r²SCAN0 predicts that MgLu2O4 in Cmce has a calculated energy band gap of 6.58 eV.
HSE03 predicts that Ba4Sn3Ge9 in Cm has a calculated energy band gap of 0.00 eV.
GGA-PBEsol predicts that CaAu5Si2 in Immm (+1% uniaxial strain along [010], other dimensions held) has a calculated energy band gap of 0.00 eV.
RS-DDH predicts that Ag2TaNbO6 in R3 has a calculated energy band gap of 3.50 eV.
HSE gives ScNiGa5 in P4/mmm a calculated energy band gap of 0.00 eV.
HSE predicts that SrAu2 in P6/mmm (on the lattice of BaAu2) has a calculated energy band gap of 0.00 eV.
HSE gives Co2ZrSi2 in I4/mmm (-3% uniaxial strain along [100], other dimensions held) a calculated energy band gap of 0.00 eV.
HSE predicts that K2AuCuTe2 in C2/m has a calculated energy band gap of 2.10 eV.
HSE gives Y2O2Te in I4/mmm (+2% biaxial strain in the (110) plane, other dimensions held) a calculated energy band gap of 1.61 eV.
rSCAN gives Ag2In3Sn in C2/m a calculated energy band gap of 0.00 eV.
r²SCAN50 gives GaSeCl in Pmmn a calculated energy band gap of 3.62 eV.
DD-r²SCANH gives C10H6Tl2F4N4 in C2/m (at 2 GPa) a calculated energy band gap of 3.88 eV.